Simulation summary

With DFT (r2SCAN), we obtain for LaYInAl (P4mm) an avg. Bader charge (La) of 1.11 e, an avg. Bader charge (Y) of 1.41 e, an avg. Bader charge (In) of -1.24 e and an avg. Bader charge (Al) of -1.28 e.

With DFT (r2SCAN), we obtain for Ti$_{8}$FeCu$_{3}$ (P4/mmm) an avg. Bader charge (Ti) of 0.70 e, an avg. Bader charge (Fe) of -1.52 e and an avg. Bader charge (Cu) of -1.17 e.

With DFT (r2SCAN), we obtain for LaAuInGa$_{2}$ (Imm2) an avg. Bader charge (La) of 1.54 e, an avg. Bader charge (Au) of -1.31 e, an avg. Bader charge (In) of 0.13 e and an avg. Bader charge (Ga) of -0.18 e.

With r2SCAN+rVV10, we obtain for C$_{16}$H$_{10}$AgF$_{6}$N$_{4}$O$_{2}$Sb (P$\bar{1}$) an avg. Bader charge (F) of -0.73 e.

Calculations on Sc3RhIr2 (P-3m1) with DFT (r2SCAN) yield an avg. Bader charge (Sc) of 1.62 e, an avg. Bader charge (Rh) of -1.27 e and an avg. Bader charge (Ir) of -1.79 e.

With r2SCAN+U+rVV10, we obtain for Cs$_{2}$Fe$_{2}$Br$_{7}$ (Cm) an avg. Bader charge (Cs) of 0.86 e, an avg. Bader charge (Fe) of 1.28 e and an avg. Bader charge (Br) of -0.61 e.

Calculations on CsNa$_{2}$NpI$_{8}$ (P2/m) with r2SCAN+U yield an avg. Bader charge (Cs) of 0.85 e, an avg. Bader charge (Na) of 0.88 e, an avg. Bader charge (Np) of 1.96 e and an avg. Bader charge (I) of -0.57 e.

With r2SCAN+rVV10, we obtain for C$_{8}$H$_{10}$N$_{16}$O$_{5}$ (C2/c) an avg. Bader charge (C) of 0.84 e, an avg. Bader charge (H) of 0.54 e, an avg. Bader charge (O) of -0.66 e and an avg. Bader charge (N) of -0.55 e.

Calculations on Mg$_{2}$ScCr$_{3}$Se$_{8}$ (R$\bar{3}$m) with DFT (r2SCAN) yield an avg. Bader charge (Mg) of 1.65 e, an avg. Bader charge (Sc) of 1.82 e, an avg. Bader charge (Cr) of 1.31 e and an avg. Bader charge (Se) of -1.13 e.

With DFT (r2SCAN), we obtain for Zr$_{6}$ON$_{5}$ (C2/m) an avg. Bader charge (Zr) of 1.92 e, an avg. Bader charge (O) of -1.53 e and an avg. Bader charge (N) of -2.00 e.

Calculations on Mn3Al4Si2 (C2) with DFT (r2SCAN) yield an avg. Bader charge (Mn) of -0.98 e, an avg. Bader charge (Al) of 1.28 e and an avg. Bader charge (Si) of -1.10 e.

Calculations on Ra$_{3}$ThTe$_{7}$ (Imm2) with r2SCAN+rVV10 yield an avg. Bader charge (Ra) of 1.44 e, an avg. Bader charge (Th) of 2.04 e and an avg. Bader charge (Te) of -0.91 e.

Calculations on SrIrGe$_{2}$ (Cmcm) with DFT (r2SCAN) yield an avg. Bader charge (Sr) of 1.40 e, an avg. Bader charge (Ir) of -1.20 e and an avg. Bader charge (Ge) of -0.10 e.

With r2SCAN+rVV10, we obtain for Ba$_{2}$RhZnN (P4/mmm) an avg. Bader charge (Ba) of 1.17 e, an avg. Bader charge (Rh) of -0.32 e, an avg. Bader charge (Zn) of -0.76 e and an avg. Bader charge (N) of -1.27 e.

With DFT (r2SCAN), we obtain for EuNi$_{2}$Ge$_{2}$ (I4/mmm) an avg. Bader charge (Eu) of 1.39 e, an avg. Bader charge (Ni) of -0.29 e and an avg. Bader charge (Ge) of -0.41 e.

Calculations on TaNiRh$_{2}$ (P4/mmm) with DFT (r2SCAN) yield an avg. Bader charge (Ta) of 1.53 e, an avg. Bader charge (Ni) of -0.16 e and an avg. Bader charge (Rh) of -0.69 e.

Calculations on Sr$_{4}$GaON$_{3}$ (Pbca) with DFT (r2SCAN) yield an avg. Bader charge (Sr) of 1.46 e, an avg. Bader charge (Ga) of 1.19 e, an avg. Bader charge (O) of -1.55 e and an avg. Bader charge (N) of -1.83 e.

Calculations on C12H11Br2NO4 (P-1) with r2SCAN+rVV10 yield an avg. Bader charge (C) of 0.44 e, an avg. Bader charge (H) of 0.09 e, an avg. Bader charge (O) of -1.20 e, an avg. Bader charge (N) of -1.26 e and an avg. Bader charge (Br) of -0.05 e.

With DFT (r2SCAN), we obtain for Sc2Ti4Si3N3 (C2/c) an avg. Bader charge (Sc) of 1.60 e, an avg. Bader charge (Ti) of 1.50 e, an avg. Bader charge (Si) of -1.18 e and an avg. Bader charge (N) of -1.89 e.

With r2SCAN+rVV10, we obtain for Ag$_{6}$InCl$_{12}$ (R$\bar{3}$) an avg. Bader charge (Ag) of 0.76 e, an avg. Bader charge (In) of 1.75 e and an avg. Bader charge (Cl) of -0.52 e.

With DFT (r2SCAN), we obtain for BaRhPtSn2 (P4/nmm) an avg. Bader charge (Ba) of 1.30 e, an avg. Bader charge (Rh) of -0.75 e, an avg. Bader charge (Pt) of -1.36 e and an avg. Bader charge (Sn) of 0.41 e.

Calculations on AuPI$_{3}$ (P$\bar{1}$) with r2SCAN+rVV10 yield an avg. Bader charge (Au) of 0.01 e, an avg. Bader charge (P) of 0.21 e and an avg. Bader charge (I) of -0.07 e.

Calculations on Co$_{2}$Sn$_{3}$ (P6$_{3}$/mmc) with DFT (r2SCAN) yield an avg. Bader charge (Co) of -0.35 e and an avg. Bader charge (Sn) of 0.23 e.

Calculations on Ba$_{2}$Pa$_{2}$O$_{7}$ (Imma) with DFT (r2SCAN) yield an avg. Bader charge (Ba) of 1.61 e, an avg. Bader charge (Pa) of 2.95 e and an avg. Bader charge (O) of -1.30 e.